compound & symmetry & case & theory & result & expt. \\
\hline
SnGe & P63mc & - & DFT (r2SCAN) & lattice constant a 4.318 Å; lattice constant c 7.120 Å; density 5.528 g/cm³; mean distance to the nearest neighbour 2.649 Å; shortest distance between two atoms other than H 2.649 Å & - \\
CaGa2Sb2 & R-3m, rhombohedral & - & DFT (r2SCAN) & lattice constant a 4.305 Å; lattice constant c 26.15 Å & - \\
PtCoNi6 & P4/mmm, tetragonal & - & DFT-PBE & lattice constant a 3.602 Å; lattice constant c 7.140 Å; density 10.86 g/cm³; mean distance to the nearest neighbour 2.494 Å; mean distance from Ni to its 12 nearest neighbours 2.540 Å & - \\
trigonal Te & P3121, trigonal & - & DFT (LDA) & lattice constant a 4.278 Å; lattice constant c 5.927 Å; density 6.765 g/cm³; mean distance to the nearest neighbour 2.899 Å; shortest distance between two atoms 2.899 Å & a = 4.45, c = 5.93 Å (α), density = 6.25 g/cm³ (hexagonal-rhombohedral) \\
WTaCuAl5 & P4/mmm, tetragonal & Zn_{Cu} center, on 1 of 4 sublattice sites & DFT-PBE & lattice constant a 3.806 Å; lattice constant c 8.450 Å; mean distance from the doped site to its 12 nearest neighbours 2.786 Å; change in volume per atom 0.272 % & - \\
Pb3CdS4 & R-3m & - & DFT-PBEsol & lattice constant a 4.085 Å; lattice constant c 39.94 Å; density 7.443 g/cm³; mean distance to the nearest neighbour 2.862 Å; shortest distance between two atoms 2.753 Å & - \\
CoAl7 & C2/m, monoclinic & - & DFT-PBEsol & lattice constant a 17.74 Å; lattice constant b 2.837 Å; lattice constant c 4.733 Å; density 3.470 g/cm³; mean distance to the nearest neighbour 2.633 Å; β of the conventional cell 95.26 ° & - \\
Ti2AgCu & P4mm & Zr substituting for Ti (next to 2 Ag, 4 Cu and 8 Ti), 1 in 16 & DFT-PBEsol & lattice constant a 3.171 Å; lattice constant c 6.092 Å; mean distance from the doped site to its 14 nearest neighbours 2.925 Å; change in volume per atom 1.310 % & - \\